With r2SCAN+rVV10, we obtain for the orthorhombic perovskite-type NaTaO₃(001)/CuPd(110) interface (remark: this method failed a lab check: a work of adhesion's change between two substrates) a work of separation of 0.920 J/m2, an interfacial work of adhesion (bounded above by 2γ of the metal) of 0.922 J/m2 and an equilibrium contact angle of 122 degrees. Calculations on orthorhombic TiSi(210) with a C40 NbGe₂(10-10) overlayer with r2SCAN+rVV10 yield a work of separation of 2.58 J/m2, a shortest film–substrate distance of 2.40 Å and a Φ(film) − Φ(substrate) of -0.693 eV. Calculations on tetragonal MgF₂(101) with a tetragonal La₂Pd₂O₅(110) overlayer with r2SCAN+rVV10 yield a work of separation of 1.24 J/m2, a shortest film–substrate distance of 2.01 Å and a dipole-induced potential shift at the interface of -1.09 eV. With r2SCAN+rVV10, we obtain for 1T-PdTe₂(0001) with a cubic LuRh₂(111) overlayer a work of separation of 2.58 J/m2, a shortest film–substrate distance of 2.50 Å and a Φ(film) − Φ(substrate) of -1.03 eV. With r2SCAN+rVV10, we obtain for hexagonal InGaO₃(0001) with a cubic Ge(111) overlayer, fit 2 a work of separation of 1.34 J/m2, a shortest film–substrate distance of 1.87 Å and a dipole-induced potential shift at the interface of 0.799 eV. With r2SCAN+rVV10, we obtain for NiAs-type RhTe(10-10) with a body-centered tetragonal In(101) overlayer a work of separation of 1.29 J/m2, a shortest film–substrate distance of 2.67 Å and a Φ(film) − Φ(substrate) of -0.793 eV. With r2SCAN+rVV10, we obtain for P63/mmc InGaO3(0001) on C2/m MnPS3(001) a work of separation of 0.260 J/m2, a shortest film–substrate distance of 3.00 Å and a dipole-induced potential shift at the interface of 0.298 eV. Calculations on cubic FeSi(100) with a fcc Ag(100) overlayer with r2SCAN+rVV10 (remark: this method failed a lab check: work of separation) yield a work of separation of 2.25 J/m2.